At the PET-OMat-S (machine-learned potential) level, Hf2TeSe3 (Cm, No. 8) (remark: doubtful: it includes the strain energy of another functional's geometry) shows an energy relative to the composition-weighted average of HfSe2 and HfTe2 in their P-3m1 forms of 2.895 meV atom⁻¹.

At the MS1 level, HfTeSe (C2/m, No. 12) (remark: doubtful: it includes the strain energy of another functional's geometry) shows an energy relative to the composition-weighted average of HfSe2 and HfTe2 in their P-3m1 forms of 3.250 meV atom⁻¹.

At the HSE06+D3(BJ) level, Hf2Te3Se (Cm, No. 8) (remark: doubtful: it includes the strain energy of another functional's geometry) shows an energy relative to the composition-weighted average of HfSe2 and HfTe2 in their P-3m1 forms of 9.182 meV atom⁻¹.